[r²SCAN+rVV10] NiAl6 (R-3), (10-10) face, 10.5 Å thick layer: surface energy = 1.28 J/m2
[r²SCAN] ScPt2Zn (P63/mmc), (11-20) surface, 10.6 Å film: surface energy = 1.53 J/m2
[PET-OMat-S (machine-learned potential)] Sc3Cu2Al (P4/mmm), (101) surface, 6.1 Å film: surface energy = 1.40 J/m2
[DFT-LDA] ZrMnGe2 (P4/nmm), (101) face, 10.4 Å thick layer (remark: doubtful: it includes the strain energy of another functional's geometry): surface energy = 2.22 J/m2
[GGA-PBEsol] NiCuTe (P4/nmm), (001) face, 17.3 Å thick layer: surface energy = 0.54 J/m2
[HSE] Sr4Mg3Al (P4/mmm), (110) face, 11.4 Å thick layer (remark: doubtful: it includes the strain energy of another functional's geometry): surface energy = 0.52 J/m2
[PET-OMat-S (machine-learned potential)] MgBiS2Br (C2/m), (100) face, 6.3 Å thick layer: surface energy = 0.36 J/m2
[r²SCAN+SOC] Sc4RhAu2Ag (R-3m), (10-10) face, 6.8 Å thick layer (remark: doubtful: it includes the strain energy of another functional's geometry): surface energy = 1.40 J/m2
[PET-OMat-S (machine-learned potential)] MgSc3Au2 (P4/mmm), (110) face, 9.7 Å thick layer: surface energy = 1.05 J/m2
[GGA-PBEsol] Ti2WGe2 (P4/mbm), (101) face, 12.3 Å thick layer: surface energy = 2.32 J/m2
[SevenNet-0 (machine-learned potential)] Fe5Ir (Cmmm), (100) face, 8.1 Å thick layer: surface energy = 1.84 J/m2
[MEAM (force field)] CoNi2 (I41/amd), (001) face, 10.3 Å thick layer: surface energy = 1.99 J/m2
[r²SCAN+SOC] Hf4C3 (R-3m), (11-20) face, 8.2 Å thick layer (remark: doubtful: it includes the strain energy of another functional's geometry): surface energy = 3.16 J/m2
[PET-MAD-S 1.6 (machine-learned potential)] ordered In0.6Al0.4P (C2/m), (010) face, 3.7 Å thick layer: surface energy = 0.53 J/m2
[WC] V4NiGa (Cmmm), (100) face, 7.8 Å thick layer (remark: doubtful: it includes the strain energy of another functional's geometry): surface energy = 2.62 J/m2
[HSE] FrRuF6 (R-3m), (11-20) surface, 4.1 Å film: surface energy = 0.08 J/m2
[BEEF-vdW] Sc5HfN6 (C2/m), (010) surface, 9.5 Å film (remark: doubtful: it includes the strain energy of another functional's geometry): surface energy = 2.64 J/m2
[MS-PBEl] Pt5Ag (P4/mmm), (110) surface, 7.8 Å film (remark: doubtful: it includes the strain energy of another functional's geometry): surface energy = 1.90 J/m2
[r²SCAN+SOC] L12 PdCu3 (Pm-3m), (311) face, 5.5 Å thick layer (remark: doubtful: it includes the strain energy of another functional's geometry): surface energy = 1.84 J/m2
[GGA-PBEsol] Mg5Y (R32), (10-10) face, 9.6 Å thick layer: surface energy = 0.87 J/m2
[r²SCAN] Ta2RuSi2 (C2/m), (001) face, 7.9 Å thick layer: surface energy = 2.72 J/m2
[vdW-DF3-opt1] CaBiO2Cl (P21/m), (010) surface, 8.2 Å film (remark: doubtful: it includes the strain energy of another functional's geometry): surface energy = 0.67 J/m2
[r²SCAN+SOC] Rh2In2Sn (P4/mbm), (100) face, 7.1 Å thick layer (remark: doubtful: it includes the strain energy of another functional's geometry): surface energy = 1.23 J/m2
[GGA-PBEsol] FeCoNi3 (I4mm), (100) surface, 6.1 Å film: surface energy = 2.77 J/m2